Calculated properties

revPBE gives PtSe2 (platinum(IV) selenide) [P-3m1, No. 164] (remark: it relaxed far from the starting structure; the highest polar mode's) a Γ-point TO mode frequency of 220 1/cm.